Calculated properties

bare α-Al₂O₃(0001) slab, ordered monolayer of the carboxylic acid C12H22O2 (R-COOH → RCOO* + H*, R = undec-10-enyl, H* on a surface anion), surface density 3.41 molecules per nm², 2 in each cell by optB88-vdW on rev-vdW-DF2 geometries (remark: not checked against measurements) => per-molecule reaction energy ΔEr (from the uncoated surface and gaseous reactant, ΔEr < 0 favorable) -3.57 eV
the reaction HCHO* → CH2* + O* on W(110) by harmonic transition-state theory on r2SCAN+rVV10//rev-vdW-DF2 (remark: the same calculation in rev-vdW-DF2 missed its lab check on barriers) => log₁₀ of the forward rate constant kf (s⁻¹) at 200 °C 9.9, log₁₀ of the forward rate constant kf (s⁻¹) at 300 °C 10.5, log₁₀ of the forward rate constant kf (s⁻¹) at 400 °C 10.9, log₁₀(k_−1/s⁻¹), reverse step, per site with θ = 1 for each reacting adsorbate, T = 300 °C -6.2, reactive sticking coefficient at 300 °C (log10) 0.0
pair of neutral Tc and Ir atoms in vacuum, lowest electronic state found, unrestricted calculation by scalar-relativistic Hartree-Fock (remark: unlike r2SCAN's) => difference between the numbers of majority- and minority-spin electrons at 0.35 Å 2, difference between the numbers of majority- and minority-spin electrons at 0.4 Å 4, difference between the numbers of majority- and minority-spin electrons at 0.45 Å 4, difference between the numbers of majority- and minority-spin electrons at 0.8 Å 6, difference between the numbers of majority- and minority-spin electrons at 0.9 Å 6, difference between the numbers of majority- and minority-spin electrons at 1 Å 6
clean (110)-oriented NiAl surface, Ge atom (in GeH3; bonded to 3 H, and to 2 Ni of the surface) of reacted GeH4 (split into GeH3 (on Ni) and H (on Ni)), 1.08 nm⁻² coverage by r2SCAN+rVV10 (remark: other products may be lower) => shortest Ge–H bond length 1.54 Å, max. Ge-H bond distance 1.74 Å, shortest adsorbate–surface Ge–Ni distance 2.37 Å, length of the longest bond from germanium to surface nickel 2.43 Å, height above the topmost non-hydrogen atom of the adsorbate-free surface 1.9 Å
SiH₂Br₂ on the (321) surface of molybdenum by detailed balance with unit sticking on r2SCAN+rVV10//rev-vdW-DF2 (remark: the same calculation in rev-vdW-DF2 missed its lab check on binding energies; some starts fell apart, so it may be short-lived) => log10(k_des/s⁻¹) at 200 °C 4.6, log10(k_des/s⁻¹) at 300 °C 6.5, log10(k_des/s⁻¹) at 400 °C 7.9
IGZO (InGaZnO₄) (P2/m), rhodium-for-gallium substitution, Ga and Zn ordered in rows, charge +1, spin 1/2, about Cs symmetry, nucleus: O with 1 Rh at 1.86 Å and 2 Zn at 2.06 Å, 1.86 Å from the atom with the most spin by HSE06 => isotropic hyperfine parameter a for ¹⁷O -10.9 MHz, ¹⁷O anisotropic HFCC A_aniso (A∥ = A_iso + 2A_aniso) -21.4 MHz, ¹⁷O quadrupole coupling constant -9.27 MHz, η 0.64, Voronoi spin population of the atom 0.106 electrons, s-projected spin magnetization within the atom's PAW sphere 0.002 electrons
zb-GaN:Ca,Hf with Ca on 25% and Hf on 25% of cation sites, σ = 0, single SQS configuration, Ga₂₄Ca₁₂Hf₁₂N₄₈ by r2SCAN+rVV10 (remark: not checked against measurements) => relative energy (wurtzite phase = 0) 106.9 meV per formula unit
ZB gallium arsenide, vacancy on the gallium sublattice paired with an interstitial hydrogen atom, charge -1, spin 1/2, about Cs symmetry, nucleus: Ga with 4 As at 2.46 to 2.49 Å, 2.47 Å from the atom with the most spin, mean of 2 alike by DD-PBE0 on HSE06 geometries (remark: probably depends on the cell's size) => Voronoi spin population of the atom 0.028 electrons